Computed values

Formula, Symmetry, Functional, G-modulus [GPa], Young's modulus E [GPa]
PdCu6Zn, No. 225, r2SCAN meta-GGA, 51, 139